DFT results

crystal & space group & theory & modulus of the lanthanum nuclear quadrupole coupling e²Qq/h [MHz] & highest ν_NQR(La) [MHz] & principal EFG component Vzz at the Rh site [×10²¹ V/m²] & (Vxx − Vyy)/Vzz at the Rh site \\
\hline
BaLaRh & R-3m & r²SCAN+rVV10 & 17.1 & 3.66 & -2.03 & 0.00 \\